DFT results

## a-InGaZnO₄ (cooling rate 3 K/ps), O atom (bonded to 2 In and 2 Zn at 1.91 to 2.56 Å), melt-quench model no. 2, without defects
r2SCAN with semicore states results
remark: such values missed their lab check; a learned potential made the glass; the sign means little, as η is near 1
quadrupole coupling C_Q of ¹⁷O: 3.48 MHz